Computed values

Q: What does PBEsol+U+D3(BJ)-ATM give for UY6O12 in #148 (remark: doubtful)?
A: The hole mass (harmonic mean over directions) is 2.368 m_e.

Task: estimate the r2SCAN meta-GGA result for GaPb2O3Br in #129 (external pressure of 9 GPa).
Answer: hole mass (harmonic mean over directions) 0.687 m_e

Q: What does r2SCAN meta-GGA give for ordered Al0.5In0.5TaO4 in #8?
A: The hole mass (harmonic mean over directions) is 2.856 m_e.

Task: estimate the DFT-LDA result for C16H11BrO in #14 (external pressure of 1 GPa).
Answer: hole mass (harmonic mean over directions) 3.715 m_e